At the HSE06 on r²SCAN geometries level, an O atom (bonded to 2 In and 1 Zn at 1.97 to 2.20 Å) in low-density amorphous InGaZnO4 (4.75 g/cm³) (no defects, quench #1) (remark: such values missed their lab check; a learned potential made the glass) shows a C_Q(¹⁷O) of 6.22 MHz.